{"compound": "intermetallic YIrSn", "space_group": "Pnma", "system": "Pd substituting for Ir, 1 in 8", "method": "PBEsol", "substitution energy [eV]": -0.4}
{"compound": "Sn3Ge4Si5", "space_group": "Pm", "system": "As substituting for Ge (next to 2 Ge and 2 Si), 1 in 8", "method": "LDA", "remark": "doubtful: it includes the strain energy of another functional's geometry", "substitution energy [eV]": 0.4}
{"compound": "CdHg3Zn2S6 (cadmium mercury zinc sulfide)", "space_group": "P3m1", "system": "B substituting for Zn (site 2 of 2), 1 in 6", "method": "r²SCAN", "remark": "doubtful", "substitution energy [eV]": 3.3}
{"compound": "ThSi2-type YSi2", "system": "As substituting for Si, 1 in 20", "method": "PBEsol", "substitution energy [eV]": 0.1}
{"compound": "CdSiN2", "space_group": "Pna2_1", "system": "P substituting for N (site 2 of 2), 1 in 16", "method": "PBEsol", "substitution energy [eV]": 2.2}
{"compound": "Cu2ZnSiS4", "space_group": "Pmn2_1", "system": "Cd substituting for Si, 1 in 4", "method": "rMS-RPBEl", "remark": "doubtful: it includes the strain energy of another functional's geometry", "substitution energy [eV]": 1.8}
{"compound": "γ-MoC", "system": "Bi substituting for Mo, 1 in 18", "method": "vdW-DF3-opt1", "remark": "doubtful: it includes the strain energy of another functional's geometry", "substitution energy [eV]": 7.4}
{"compound": "Cd4ZnSe2Te3", "space_group": "C2", "system": "As substituting for Te (site 3 of 3), 1 in 9", "method": "HSE06", "remark": "doubtful: it includes the strain energy of another functional's geometry", "substitution energy [eV]": 1.9}
{"compound": "Ga3Al3PSb5", "space_group": "Pmm2", "system": "Sn substituting for Sb (site 4 of 5), 1 in 10", "method": "r2SCAN+rVV10", "substitution energy [eV]": 1.0}
{"compound": "intermetallic ScNiZn4", "space_group": "Pmma", "system": "W substituting for Sc, 1 in 4", "method": "PBEsol", "substitution energy [eV]": 2.8}
{"compound": "SrIr2B2 (strontium iridium boride)", "space_group": "Fddd", "system": "Ga substituting for B, 1 in 12", "method": "r²SCAN", "substitution energy [eV]": 0.9}
{"compound": "Hf3Te2 (hafnium telluride)", "space_group": "I4/mmm", "system": "Fe substituting for Hf (13-fold site), 1 in 15", "method": "r²SCAN", "remark": "doubtful: it includes the strain energy of another functional's geometry", "substitution energy [eV]": 1.8}